r2SCAN meta-GGA predicts that an O atom (bonded to 3 Ga; 2.81 Å from the defect) at an O vacancy holding one H (charge +1; as H on metal; the missing O was bonded to 1 In, 1 Ga and 2 Zn; nearest metals Ga at 1.9 Å, Zn at 2.0 Å, In at 2.3 Å, Zn at 2.6 Å and Ga at 3.5 Å) in reduced-density amorphous InGaZnO₄ (ρ = 5.53 g cm⁻³) (remark: such values missed their lab check; a learned potential made the glass) has an oxygen-17 quadrupolar coupling C_Q of 4.77 MHz and an asymmetry parameter η of the electric field gradient tensor of 0.15.